Simulation summary

rhombohedral CrRu₂In (space group R3̄m) by HSE06 hybrid DFT (remark: not the ground state) -> net magnetic moment 0.12 μB per atom